First-principles data

Compound; Case; Method; Remark; Relative electronic energy of the singlet (triplet = 0) [eV]
gaseous Ta(NMe2)2⁻; triplet, anion of: bis(dimethylamido)tantalum; ωB97M-V//ωB97X-D3(BJ); the singlet is spin-contaminated, so the true gap is probably about twice this; 0.33
gaseous Ta(NEt2); name: (diethylamido)tantalum; B2GP-PLYP-D3(BJ)//ωB97X-D3(BJ); "the singlet is spin-contaminated, so the true gap is probably about twice this; spin-contaminated"; 0.36
gaseous Ti(NMe2)⁺; triplet, cation of: (dimethylamido)titanium; B2GP-PLYP-D3(BJ)//ωB97X-D3(BJ); "the singlet is spin-contaminated, so the true gap is probably about twice this; an electronic state is unsure"; 0.39
gaseous HfMe⁻; triplet, anion of: methylhafnium; B2GP-PLYP-D3(BJ)//ωB97X-D3(BJ); "the singlet is spin-contaminated, so the true gap is probably about twice this; more diffuse functions might bind the anion more; the ion is at best metastable"; 0.20
gaseous Mo(MeCp)2; name: bis(methylcyclopentadienyl)molybdenum; PBE0-D3(BJ)//ωB97X-D3(BJ); the singlet is spin-contaminated, so the true gap is probably about twice this; 0.27
gaseous Ni(NMe2)⁺; triplet, cation of: (dimethylamido)nickel; r2SCAN-D4//ωB97X-D3(BJ); the singlet is spin-contaminated, so the true gap is probably about twice this; 0.20
gaseous Ru(CO); name: carbonylruthenium; ωB97M-V//ωB97X-D3(BJ); the singlet is spin-contaminated, so the true gap is probably about twice this; 0.30
gaseous Ir(SiH3); name: (silyl)iridium; B2GP-PLYP-D3(BJ)//ωB97X-D3(BJ); the singlet is spin-contaminated, so the true gap is probably about twice this; 0.25
gaseous Ti(OtBu)2; name: bis(tert-butoxo)titanium; ωB97M-V//ωB97X-D3(BJ); the singlet is spin-contaminated, so the true gap is probably about twice this; 0.29
gaseous IrMe2⁺; triplet, cation of: dimethyliridium; ωB97M-V//ωB97X-D3(BJ); the singlet is spin-contaminated, so the true gap is probably about twice this; 0.23
gaseous RhCl(OH)⁺; triplet, cation of: chloro(hydroxo)rhodium; ωB97M-V//ωB97X-D3(BJ); the singlet is spin-contaminated, so the true gap may differ much; 0.17
gaseous Ru(C2H4); name: (ethylene)ruthenium; B2GP-PLYP-D3(BJ)//ωB97X-D3(BJ); the singlet is spin-contaminated, so the true gap is probably about twice this; 0.32
gaseous IrF; name: iridium monofluoride; B2GP-PLYP-D3(BJ)//ωB97X-D3(BJ); the singlet is spin-contaminated, so the true gap is probably about twice this; 0.39
gaseous WCp(CO)2⁻; triplet, anion of: dicarbonyl(cyclopentadienyl)tungsten; ωB97M-V//ωB97X-D3(BJ); a ground state's spin is unsure; 0.01
gaseous MoCl3(OiPr); name: trichloro(isopropoxo)molybdenum; r2SCAN-D4//ωB97X-D3(BJ); the singlet is spin-contaminated, so the true gap is probably about twice this; 0.39
gaseous RhMe2⁺; triplet, cation of: dimethylrhodium; PBE0-D3(BJ)//ωB97X-D3(BJ); "the singlet is spin-contaminated, so the true gap may differ much; a ground state's spin is unsure"; 0.07
gaseous NbFCl⁻; triplet, anion of: chlorofluoroniobium; ωB97M-V//ωB97X-D3(BJ); "the singlet is spin-contaminated, so the true gap is probably about twice this; a ground state's spin is unsure"; 0.38
gaseous ZrMe2; name: dimethylzirconium; B2GP-PLYP-D3(BJ)//ωB97X-D3(BJ); "the singlet is spin-contaminated, so the true gap may differ much; a ground state's spin is unsure"; 0.03
gaseous MoI3⁺; triplet, cation of: molybdenum triiodide; B2GP-PLYP-D3(BJ)//ωB97X-D3(BJ); the singlet is spin-contaminated, so the true gap may differ much; 0.23
gaseous MoO2(acac)⁻; triplet, anion of: (acetylacetonato)dioxomolybdenum; ωB97M-V//ωB97X-D3(BJ); "the singlet is spin-contaminated, so the true gap is probably about twice this; a ground state's spin is unsure"; 0.03
gaseous ZrCp2; name: bis(cyclopentadienyl)zirconium; ωB97M-V//ωB97X-D3(BJ); the singlet is spin-contaminated, so the true gap is probably about twice this; 0.12
gaseous TiCl2(OEt)⁻; triplet, anion of: dichloro(ethoxo)titanium; B2GP-PLYP-D3(BJ)//ωB97X-D3(BJ); the singlet is spin-contaminated, so the true gap may differ much; 0.26
gaseous MoOF3⁻; triplet, anion of: trifluorooxomolybdenum; r2SCAN-D4//ωB97X-D3(BJ); the singlet is spin-contaminated, so the true gap is probably about twice this; 0.25
gaseous WF2; name: tungsten difluoride; r2SCAN-D4//ωB97X-D3(BJ); "the singlet is spin-contaminated, so the true gap is probably about twice this; a ground state's spin is unsure"; -0.13